With r2SCAN, we obtain for Ga_Ge at the a-Ti0.50(Si,Ge)0.50/Si0.5Ge0.5 contact (plane 5, site 5, 3 Ge + 1 Si neighbours, wide sample 3) a dopant-induced volume change ΔV of -0.792 Å3, a residual energy E_res after removing the dopant of 0.00020 eV and a magnitude of the residual volume change ΔV_res after dopant removal of 0.28 Å3.